{"compound": "low-density a-InGaZnO4 (ρ = 4.75 g/cm³)", "system": "O atom (bonded to 1 In and 2 Zn; 3.60 Å from the defect) at an O vacancy (charge 0; the missing O was bonded to 1 In, 1 Ga and 1 Zn; nearest metals In at 1.7 Å, Ga at 1.7 Å, Zn at 2.4 Å, Ga at 3.0 Å and Zn at 3.7 Å)", "method": "r2SCAN", "remark": "not checked against measurements; a learned potential made the glass; with the core hole its sign may differ", "initial-state O 1s binding-energy shift (relative to its element's mean in the defect-free film) [eV]": -0.45, "initial-state O 1s binding-energy shift (relative to the same atom without the defect) [eV]": 0.18}
{"compound": "amorphous In-Ga-Zn-O (In:Ga:Zn = 4:2:3)", "system": "O atom (neighbours Ga at 1.82 Å (which has 4 O), Zn at 2.04 Å (3 O), In at 2.10 Å (5 O); 2.38 Å from the defect) at an O vacancy (charge +2; the missing O was bonded to 2 In, 1 Ga and 1 Zn; nearest metals Zn at 1.8 Å, Ga at 2.5 Å, In at 2.6 Å, In at 2.7 Å and Zn at 3.5 Å)", "method": "r2SCAN", "remark": "not checked against measurements; a learned potential made the glass; the structure isn't a minimum in HSE06; without the cell's charged background, about 0.2 eV higher per unit of positive charge; with the core hole its sign may differ", "initial-state O 1s binding-energy shift (relative to its element's mean in the defect-free film) [eV]": 0.20, "initial-state O 1s binding-energy shift (relative to the same atom without the defect) [eV]": 0.76}
{"compound": "amorphous In-Ga-Zn-O (In:Ga:Zn = 2:2:1)", "system": "O atom (neighbours In at 2.15 Å (which has 6 O), In at 2.21 Å (5 O), In at 2.34 Å (5 O), In at 2.40 Å (5 O); 2.6 Å from the defect) at interstitial H (charge -1; as H on metal; nearest metals In at 1.9 Å, In at 2.0 Å, In at 2.2 Å, Zn at 2.9 Å and Ga at 3.2 Å)", "method": "r2SCAN", "remark": "not checked against measurements; a learned potential made the glass; usually not the lowest form at this charge; without the cell's charged background, about 0.2 eV higher per unit of positive charge; with the core hole its sign may differ", "initial-state O 1s binding-energy shift (relative to its element's mean in the defect-free film) [eV]": -0.06, "initial-state O 1s binding-energy shift (relative to the same atom without the defect) [eV]": -0.50}
{"compound": "amorphous In-Ga-Zn-O (In:Ga:Zn = 4:1:1)", "system": "O atom (bonded to 2 In and 2 Ga; 3.82 Å from the defect) at interstitial H (charge -1; as H on metal; nearest metals In at 1.9 Å, In at 2.2 Å, In at 2.5 Å, In at 2.6 Å and Zn at 3.2 Å)", "method": "r2SCAN", "remark": "not checked against measurements; a learned potential made the glass; usually not the lowest form at this charge; includes a lasting rearrangement of the glass; without the cell's charged background, about 0.2 eV higher per unit of positive charge; with the core hole its sign may differ", "initial-state O 1s binding-energy shift (relative to its element's mean in the defect-free film) [eV]": 0.03, "initial-state O 1s binding-energy shift (relative to the same atom without the defect) [eV]": 0.08}
{"compound": "In2O3 in the amorphous phase", "system": "O atom (bonded to 3 In; 3.32 Å from the defect) at an O vacancy holding one H (charge +1; as H on metal; the missing O was bonded to 3 In; nearest metals In at 1.6 Å, In at 2.2 Å, In at 2.4 Å, In at 3.1 Å and In at 3.8 Å)", "method": "r2SCAN", "remark": "not checked against measurements; a learned potential made the glass; includes a lasting rearrangement of the glass; without the cell's charged background, about 0.2 eV higher per unit of positive charge; with the core hole its sign may differ", "initial-state O 1s binding-energy shift (relative to its element's mean in the defect-free film) [eV]": 0.13, "initial-state O 1s binding-energy shift (relative to the same atom without the defect) [eV]": 0.18}
{"compound": "amorphous In-Ga-Zn-O (In:Ga:Zn = 1:3:2)", "system": "O atom (bonded to 2 Ga and 1 Zn; 3.71 Å from the defect) at interstitial H (charge -1; as a hydroxyl; nearest metals Ga at 2.4 Å, Zn at 2.6 Å, In at 3.0 Å, Ga at 3.1 Å and Zn at 3.3 Å)", "method": "r2SCAN", "remark": "not checked against measurements; a learned potential made the glass; metals trap two of the electrons, and in HSE06 such forms are almost never as stable as charge +1; includes a lasting rearrangement of the glass; without the cell's charged background, about 0.2 eV higher per unit of positive charge; with the core hole its sign may differ", "initial-state O 1s binding-energy shift (relative to its element's mean in the defect-free film) [eV]": -0.22, "initial-state O 1s binding-energy shift (relative to the same atom without the defect) [eV]": -0.29}
{"compound": "amorphous InGaO_x (In/Ga = 1/1)", "system": "O atom (bonded to 1 In and 2 Ga; 3.58 Å from the defect) at an O vacancy holding one H (charge +1; as H on metal; the missing O was bonded to 2 In and 1 Ga; nearest metals Ga at 1.7 Å, In at 2.1 Å, In at 2.8 Å, Ga at 3.1 Å and Ga at 3.2 Å)", "method": "r2SCAN", "remark": "not checked against measurements; a learned potential made the glass; without the cell's charged background, about 0.2 eV higher per unit of positive charge; with the core hole its sign may differ", "initial-state O 1s binding-energy shift (relative to its element's mean in the defect-free film) [eV]": 0.48, "initial-state O 1s binding-energy shift (relative to the same atom without the defect) [eV]": -0.01}
{"compound": "amorphous In-Ga-Zn-O (In:Ga:Zn = 3:1:2)", "system": "O atom (bonded to 2 In and 1 Ga; 3.18 Å from the defect) at interstitial H (charge +1; as a hydroxyl; nearest metals Zn at 2.5 Å, In at 2.7 Å, Ga at 2.8 Å, Ga at 3.0 Å and In at 3.1 Å)", "method": "r2SCAN", "remark": "not checked against measurements; a learned potential made the glass; the structure isn't a minimum in HSE06; without the cell's charged background, about 0.2 eV higher per unit of positive charge; with the core hole its sign may differ", "initial-state O 1s binding-energy shift (relative to its element's mean in the defect-free film) [eV]": -0.31, "initial-state O 1s binding-energy shift (relative to the same atom without the defect) [eV]": -0.01}
{"compound": "amorphous In-Ga-Zn-O (In:Ga:Zn = 1:1:4)", "system": "O atom (bonded to 1 In and 3 Zn; 3.84 Å from the defect) at interstitial H (charge -1; as H on metal; nearest metals Zn at 1.7 Å, In at 1.8 Å, Zn at 2.6 Å, Ga at 3.2 Å and Zn at 3.2 Å)", "method": "r2SCAN", "remark": "not checked against measurements; a learned potential made the glass; usually not the lowest form at this charge; without the cell's charged background, about 0.2 eV higher per unit of positive charge; with the core hole its sign may differ", "initial-state O 1s binding-energy shift (relative to its element's mean in the defect-free film) [eV]": -0.12, "initial-state O 1s binding-energy shift (relative to the same atom without the defect) [eV]": -0.46}
{"compound": "amorphous In-Ga-Zn oxide (In:Ga:Zn = 2:1:1)", "system": "O atom (of a hydroxyl; neighbours Zn at 2.06 Å (which has 5 O), Ga at 2.08 Å (5 O), In at 2.12 Å (6 O); H at 0.997 Å; 1.0 Å from the defect) at interstitial H (charge +1; as a hydroxyl; nearest metals Zn at 2.5 Å, Ga at 2.5 Å, In at 2.6 Å, Ga at 2.7 Å and In at 2.8 Å)", "method": "r2SCAN", "remark": "not checked against measurements; a learned potential made the glass; without the cell's charged background, about 0.2 eV higher per unit of positive charge; with the core hole its sign may differ", "initial-state O 1s binding-energy shift (relative to its element's mean in the defect-free film) [eV]": 0.83, "initial-state O 1s binding-energy shift (relative to the same atom without the defect) [eV]": 1.36}
{"compound": "amorphous GaZnO_x (Ga/Zn = 1/1)", "system": "O atom (bonded to 2 Ga and 2 Zn; 2.72 Å from the defect) at an O vacancy holding one H (charge +1; as H on metal; the missing O was bonded to 3 Ga; nearest metals Ga at 1.7 Å, Ga at 2.0 Å, Ga at 2.7 Å, Zn at 3.2 Å and Zn at 3.2 Å)", "method": "r2SCAN", "remark": "not checked against measurements; a learned potential made the glass; without the cell's charged background, about 0.2 eV higher per unit of positive charge; with the core hole its sign may differ", "initial-state O 1s binding-energy shift (relative to its element's mean in the defect-free film) [eV]": 0.79, "initial-state O 1s binding-energy shift (relative to the same atom without the defect) [eV]": 0.08}